First-principles data

Q: What does harmonic transition-state theory on rev-vdW-DF2 give for the reaction SiHCl3* → SiCl3* + H* on Si-terminated Mo3Si(110) precovered with 8.9 C per nm² (1.35 nm² cell) (remark: this method missed its lab check on clean surfaces' barriers; the surface itself rearranges; an adsorbed state may be short-lived; may include a further rebuilding of the surface)?
A: The log10 of the backward rate constant in s⁻¹ (300 °C, per site at unit coverages) is -1.7.

Task: estimate the harmonic transition-state theory on rev-vdW-DF2 result for the reaction RhCp(CO)2* → Rh(cyclo[CCHCHCHCH])(CO)2* + H* on Rh(211) (remark: this method missed its lab check on barriers; an adsorbate's ring lies on the surface, and has nearly left its metal; the barrier may be too low, as DFT didn't follow the whole path; it probably has a faster way to split).
Answer: log10 of the backward rate constant in s⁻¹ (300 °C, per site at unit coverages) 8.9

Q: What does harmonic transition-state theory on rev-vdW-DF2 give for the transfer of one chlorine atom from SiCl2* to the surface, leaving SiCl*, on O-modified CoSi(100) (Co/Si-terminated, 10.2 preadsorbed O/nm²) (1.17 nm² cell) (remark: this method missed its lab check on clean surfaces' barriers; the surface itself rearranges; the layer rearranges into a lower form than its reference; an adsorbed state may be short-lived; the saddle has no imaginary mode on a rigid slab; counts from the reactant's rearranged layer; may include a further rebuilding of the surface)?
A: The log10 of the backward rate constant in s⁻¹ (300 °C, per site at unit coverages) is 11.4.

Task: estimate the harmonic transition-state theory on optB88-vdW//rev-vdW-DF2 result for the reaction Al(C2H5)(EtCp)* → Al(C2H5)* + (EtCp)* on Al-terminated NiAl(100) (remark: the same calculation in rev-vdW-DF2 missed its lab check on barriers; no saddle, as the path falls straight to the products).
Answer: log10 of the backward rate constant in s⁻¹ (300 °C, per site at unit coverages) 0.6

Task: estimate the harmonic transition-state theory on rev-vdW-DF2 result for the reaction Ru(EtCp)2* → Ru(cyclo[C(CH2CH2)CHCHCHCH])(EtCp)* + H* on Ru(10-11) (remark: this method missed its lab check on barriers; an adsorbate's ring lies on the surface, and has nearly left its metal).
Answer: log10 of the backward rate constant in s⁻¹ (300 °C, per site at unit coverages) -16.1

Task: estimate the harmonic transition-state theory on RPBE//rev-vdW-DF2 result for the cleavage reaction Si2H6(a) → 2 SiH3(a) on the N(CH3)2-covered Mo(321) facet (3.6 N(CH3)2 per square nanometre) (1.11 nm² cell) (remark: an adsorbed state may be short-lived; the layer rearranges into a higher form than its reference, and a lower one may exist; getting through the layer probably has a higher barrier; only an estimate, as no saddle converged).
Answer: log10 of the backward rate constant in s⁻¹ (300 °C, per site at unit coverages) -15.5

Task: estimate the harmonic transition-state theory on r²SCAN+rVV10//rev-vdW-DF2 result for the reaction Ru(CO)2* → Ru(CO)* + CO* on Ru/Si-terminated CsCl-type RuSi(110) precovered with 8.2 SiCl per nm² (0.97 nm² cell) (remark: the same calculation in rev-vdW-DF2 missed its lab check on clean surfaces' barriers; the layer rearranges into a higher form than its reference, and a lower one may exist; the layer rearranges into a lower form than its reference; the layer has a lower arrangement that the search missed; the barrier may be too high, as the path starts above the reactants' lowest state; the surface itself rearranges; the search may have missed a lower arrangement of the layer; the layer is metastable; no saddle was found on the path).
Answer: log10 of the backward rate constant in s⁻¹ (300 °C, per site at unit coverages) -19.7

Task: estimate the harmonic transition-state theory on rev-vdW-DF2 result for the reaction Ta(CH3O)4(NH3)* → Ta(CH3O)4(NH2)* + H* on N-terminated ε-TaN(10-11) (remark: this method missed its lab check on barriers; a bond is so stretched that an adsorbate may be little more than its pieces).
Answer: log10 of the backward rate constant in s⁻¹ (300 °C, per site at unit coverages) -4.1

Q: What does harmonic transition-state theory on RPBE//rev-vdW-DF2 give for the reaction Al(hfac)* → Al* + hfac* on Al/Cu-terminated θ-CuAl2(101) (hfac: hexafluoroacetylacetonate) (remark: the surface itself rearranges; a much lower path may exist)?
A: The log10 of the backward rate constant in s⁻¹ (300 °C, per site at unit coverages) is 13.1.

Task: estimate the harmonic transition-state theory on RPBE//rev-vdW-DF2 result for Si2H6* → SiH3SiH2* + H* over Si-terminated tetragonal WSi2(112) in the presence of 4.8 CH3 per nm² (1.24 nm² cell) (remark: the layer rearranges into a higher form than its reference, and a lower one may exist).
Answer: log10 of the backward rate constant in s⁻¹ (300 °C, per site at unit coverages) 9.7

Q: What does harmonic transition-state theory on RPBE//rev-vdW-DF2 give for the surface reaction SiI2N(C(CH3)(NCH(CH3)2))(CH(CH3)2)(ads) → iPr-amd(ads) + SiI2(ads) on the Co/Si termination of CoSi2(110) (iPr-amd: N,N'-diisopropylacetamidinate) (remark: an adsorbate has partly split; further bonds break past the saddle)?
A: The log10 of the backward rate constant in s⁻¹ (300 °C, per site at unit coverages) is -1.5.

Q: What does harmonic transition-state theory on rev-vdW-DF2 give for Pt(CH3)2(CO)2(ads) → Pt(CH2)(CH3)(CO)2(ads) + H(ads) on the Pt(111) surface (remark: this method missed its lab check on barriers; a bond is so stretched that an adsorbate may be little more than its pieces; a ligand is bound by another atom than usual)?
A: The log10 of the backward rate constant in s⁻¹ (300 °C, per site at unit coverages) is 3.0.